Computed values

YZr3Al8 in P3m1, neutral Al vacancy (site 2 of 4), 36-atom cell
functional: TM
density of states within about 0.4 eV of the Fermi level: 0.568 states/eV per atom

tetragonal dichromium boride in I4/mcm, #140, (101) surface, 11.4 Å film
functional: HSE06
work function: 4.16 eV
measured: Cr2B (Fddd): work function = 2.46 eV (extrapolated to 0 K from linear high-temperature dependence)

alpha-quartz germanium(IV) oxide, (10-11) surface, 13.8 Å film
functional: r²SCAN+D3(BJ)
electron affinity: 6.75 eV

rhombohedral NiAg2Al5 in R3m, #160
functional: PET-OMat-S (machine-learned potential)
bulk modulus: 91 GPa

rhombohedral ordered InTe0.4Se0.4S0.2 in R3m, #160, Cl-for-S substitution, 1 in 4
functional: PET-OMat-S (machine-learned potential)
substitution energy: -0.76 eV

Ag2SiAs2 in I-42d
functional: MACE-MPA-0 (machine-learned potential)
formation energy: 0.01 eV/atom

A15 Ti3Au, Mo-for-Ti substitution, 1 in 24
functional: HSE06
substitution energy: 0.33 eV

orthorhombic TiCoAl4 in Amm2, #38, neutral C interstitial defect, 36-atom cell
functional: r2SCAN
density of states within about 0.4 eV of the Fermi level: 0.510 states/eV per atom

trigonal Cs2TaBr6 in P-3m1, #164
functional: PET-OMat-S (machine-learned potential)
elastic constant C44: 0.65 GPa
Poisson's ratio (Hill average): 0.332
longitudinal speed of sound in a polycrystal: 1.482 km/s
transverse speed of sound in a polycrystal: 0.743 km/s
elastic Debye temperature: 73.55 K

CuMn2Ge2 in Pmma, neutral Cu interstitial, 30-atom cell, from the pure elements
functional: PBEsol
formation energy: 0.59 eV

orthorhombic ZrAgAl in Cmcm, #63, (100) surface, 9.3 Å film
functional: PBEsol
density of states within about 0.2 eV of the Fermi level: 0.556 states/eV per atom

tetragonal ordered In0.8Ga0.2P in I-4m2, #119, (100) surface, 8.2 Å film
functional: PBEsol
surface energy: 0.70 J/m2

monoclinic ordered W0.5Mo0.5Si0.5Ge1.5 in Cm, #8, (010) surface, 9.8 Å film
functional: HSE06
work function: 4.89 eV

SbS in P-3m1, neutral S vacancy (site 3 of 3), 36-atom cell, S-rich
functional: rev-vdW-DF2
formation energy: 1.58 eV

tetragonal ZrOTe in P4/nmm, #129, nanosheet, 2 layers
functional: r²SCAN+rVV10
ionization energy: 5.48 eV

L12 Fe3Ga in Pm-3m, #221, Cu-for-Ga substitution, 1 in 8
functional: r2SCAN
density of states within about 0.4 eV of the Fermi level: 0.532 states/eV per atom
spin polarisation near the Fermi level: -54.82 %
net spin moment of the cell: 59.46 μB
largest spin moment on one atom: 2.650 μB

La2Cr2CSi2 in I4/mmm
functional: r2SCAN
volume: 18.8 Å³/atom

TiS3 in P21/m, Bi substituting for Ti, 1 in 8
functional: r²SCAN+D3(BJ)
lattice constant a: 5.015 Å
lattice constant b: 3.486 Å
lattice constant c: 8.962 Å
mean distance from the doped site to its 8 nearest neighbours: 2.837 Å
change in volume per atom: 5.590 %

CaNiAl in Pbcm, (010) surface, 7.5 Å film
functional: HSE06
work function: 2.91 eV

triclinic Zr7As4 in P-1, #2, Pb-for-As substitution (site 4 of 4), 1 in 16
functional: r2SCAN
lattice constant a: 3.723 Å
lattice constant b: 8.374 Å
lattice constant c: 15.19 Å
mean distance from the doped site to its 8 nearest neighbours: 2.935 Å
change in volume per atom: 1.326 %

tetragonal La5AgZn4 in P4/mmm, #123, (110) surface, 10.5 Å film
functional: r2SCAN
remark: doubtful: the cells may differ in a second way, such as a distortion that only some of them made, so their differences needn't come from the stated change
work function: 2.89 eV

L21 Zr2TiAl, (110) surface, 4.8 Å film
functional: HSE06
remark: doubtful: it includes the strain energy of another functional's geometry
surface energy: 1.78 J/m2

orthorhombic Cd2ZnSe3 in Cmc21, #36
functional: MACE-MPA-0 (machine-learned potential)
volume: 27.9 Å³/atom

CaMo2Ge2C in P4/mmm, neutral Ca-on-Mo antisite, 24-atom cell, from the pure elements
functional: PET-OMat-S (machine-learned potential)
formation energy: 1.89 eV